| crystal | space group | case | theory | remark | result |
|---|---|---|---|---|---|
| beta-Si3N4 | P63/m | P on Si's site, net spin 1 μB at charge -2 and 0 μB at charge -3 | r2SCAN | it has rearranged away from the named sites; one charge is never the lowest (negative U); such values missed their lab check | reorganisation energy λ for q = -2, starting at the q = -3 equilibrium geometry 1.29 eV; Huang–Rhys factor S for relaxation in charge state -2 from the geometry of charge state -3 26; effective harmonic phonon energy of the q = -2 potential energy curve in the -2/-3 configuration coordinate diagram 44 meV; reorganisation energy λ for q = -3, starting at the q = -2 equilibrium geometry 1.27 eV; Huang–Rhys factor S for relaxation in charge state -3 from the geometry of charge state -2 22; effective harmonic phonon energy of the q = -3 potential energy curve in the -2/-3 configuration coordinate diagram 52 meV |
| α-quartz SiO2 | P3221 | C on Si's site, net spin 1 μB at charge -1 and 0 μB at charge -2 | HSE06 | it has rearranged away from the named sites; one charge is never the lowest (negative U); the same atoms are lower as another defect; a lower electronic state was found; such values missed their lab check | reorganisation energy λ for q = -1, starting at the q = -2 equilibrium geometry 2.10 eV; Huang–Rhys factor S for relaxation in charge state -1 from the geometry of charge state -2 61; effective harmonic phonon energy of the q = -1 potential energy curve in the -1/-2 configuration coordinate diagram 30 meV; reorganisation energy λ for q = -2, starting at the q = -1 equilibrium geometry 1.92 eV; Huang–Rhys factor S for relaxation in charge state -2 from the geometry of charge state -1 47; effective harmonic phonon energy of the q = -2 potential energy curve in the -1/-2 configuration coordinate diagram 36 meV |
| monoclinic HfO2 | P21/c | Ni on Hf's site, net spin 2 μB at charge -2 and 1 μB at charge -3 | r2SCAN | such values missed their lab check | reorganisation energy λ for q = -2, starting at the q = -3 equilibrium geometry 1.62 eV |
| wurtzite GaN | P63mc | Mn on Ga's site next to a vacancy of Ga, net spin 5 μB at charge 0 and 4 μB at charge -1 | HSE06 | the spin is unsure; such values missed their lab check | reorganisation energy λ for q = 0, starting at the q = -1 equilibrium geometry 0.50 eV; Huang–Rhys factor S for relaxation in charge state 0 from the geometry of charge state -1 12; effective harmonic phonon energy of the q = 0 potential energy curve in the 0/-1 configuration coordinate diagram 35 meV; reorganisation energy λ for q = -1, starting at the q = 0 equilibrium geometry 0.57 eV; Huang–Rhys factor S for relaxation in charge state -1 from the geometry of charge state 0 13; effective harmonic phonon energy of the q = -1 potential energy curve in the 0/-1 configuration coordinate diagram 37 meV |
| Si | - | Ge at an interstitial site, net spin 1 μB at charge +1 and 0 μB at charge 0, in a metastable form at charge +1 | r2SCAN | one charge is never the lowest (negative U); such values missed their lab check | reorganisation energy λ for q = +1, starting at the q = 0 equilibrium geometry 0.25 eV; reorganisation energy λ for q = 0, starting at the q = +1 equilibrium geometry 0.31 eV |
| 4H-SiC | - | Ni substituting for Si, on the hexagonal site of Si, net spin 3 μB at charge -1 and 2 μB at charge -2 | HISS | such values missed their lab check | reorganisation energy λ for q = -1, starting at the q = -2 equilibrium geometry 0.33 eV; Huang–Rhys factor S for relaxation in charge state -1 from the geometry of charge state -2 4.3; effective harmonic phonon energy of the q = -1 potential energy curve in the -1/-2 configuration coordinate diagram 69 meV; reorganisation energy λ for q = -2, starting at the q = -1 equilibrium geometry 0.34 eV; Huang–Rhys factor S for relaxation in charge state -2 from the geometry of charge state -1 4.3; effective harmonic phonon energy of the q = -2 potential energy curve in the -1/-2 configuration coordinate diagram 70 meV |
| indium gallium zinc oxide (InGaZnO4) | P2/m, monoclinic | oxygen–gallium divacancy, with its cations ordered, on the O site with 2 Ga + 2 Zn neighbours at a mean 2.03 Å, net spin 1 μB at charge +2 and 2 μB at charge +1, in a metastable form at charge +1 | HSE06 | one charge is never the lowest (negative U); one charge would lose its carrier to a band; from an extrapolated curve; such values missed their lab check | reorganisation energy λ for q = +1, starting at the q = +2 equilibrium geometry 1.13 eV; Huang–Rhys factor S for relaxation in charge state +1 from the geometry of charge state +2 49 |
| monoclinic ZrO2 | P21/c | Cr on Zr's site, net spin 3 μB at charge -1 and 4 μB at charge -2 | DD-r2SCAN | such values missed their lab check | reorganisation energy λ for q = -1, starting at the q = -2 equilibrium geometry 2.18 eV; reorganisation energy λ for q = -2, starting at the q = -1 equilibrium geometry 1.27 eV |